YNiSb (F-43m) was studied in r²SCAN, where its averaged Y self-IFC equals 148 N/m, its averaged Ni self-IFC equals 87 N/m and its averaged Sb self-IFC equals 142 N/m.